Computed values

| compound | case | functional | remark | result |
|---|---|---|---|---|
| rock-salt MgO with 2 Sc in place of Mg and 2 Li in place of Mg in a 16 f.u. cell | lowest arrangement found, stress-free, space group C2/m | PBEsol | not checked against measurements | lowest zone-center optical phonon (32-atom cell, no LO-TO splitting) 202 cm-1; highest zone-center optical phonon (32-atom cell, no LO-TO splitting) 639 cm-1 |
| 8-formula-unit perovskite SrZrO$_3$ cell containing 1 W in place of Zr and 1 vacant Sr site | lowest arrangement found, stress-free, space group P1 | PBEsol | not checked against measurements | lowest zone-center optical phonon (39-atom cell, no LO-TO splitting) 63 cm-1; highest zone-center optical phonon (39-atom cell, no LO-TO splitting) 834 cm-1 |
| perovskite SrTiO3 with 1 Bi for Sr and 1 Sc for Ti in 8 formula units | one quasi-random cell, stress-free, space group R3 | PBEsol | not checked against measurements | lowest zone-center optical phonon (40-atom cell, no LO-TO splitting) 51 cm-1; highest zone-center optical phonon (40-atom cell, no LO-TO splitting) 802 cm-1 |
| rocksalt MgO with 1 Mg replaced by Cd in a supercell of 16 formula units | stress-free, space group Im-3m | PBEsol | not checked against measurements | lowest zone-center optical phonon (32-atom cell, no LO-TO splitting) 154 cm-1; highest zone-center optical phonon (32-atom cell, no LO-TO splitting) 620 cm-1 |
| perovskite PbTiO3 with 4 Zr for Ti in 8 formula units | one quasi-random cell, stress-free, space group Cc | PBEsol | not checked against measurements | lowest zone-center optical phonon (40-atom cell, no LO-TO splitting) 33 cm-1; highest zone-center optical phonon (40-atom cell, no LO-TO splitting) 794 cm-1 |
| TiO$_2$ (anatase, 16 f.u.) with La on 1 of the Ti sites and Cl on 1 of the O sites | lowest arrangement found, stress-free, space group P1 | PBEsol | not checked against measurements | lowest zone-center optical phonon (48-atom cell, no LO-TO splitting) 36 cm-1; highest zone-center optical phonon (48-atom cell, no LO-TO splitting) 928 cm-1 |
| (Bi, Sc) co-substituted perovskite CaTiO$_3$ (1 Bi on Ca sites and 1 Sc on Ti sites per 8 formula units) | one quasi-random cell, stress-free, space group P1 | PBEsol | not checked against measurements | lowest zone-center optical phonon (40-atom cell, no LO-TO splitting) 66 cm-1; highest zone-center optical phonon (40-atom cell, no LO-TO splitting) 782 cm-1 |
| rutile TiO2 with 1 Zn for Ti and 2 Ta for Ti in 16 formula units | lowest arrangement found, stress-free, space group Cm | PBEsol | not checked against measurements; the rutile cell can't hold a distortion that may lower it | lowest zone-center optical phonon (48-atom cell, no LO-TO splitting) 52 cm-1; highest zone-center optical phonon (48-atom cell, no LO-TO splitting) 847 cm-1 |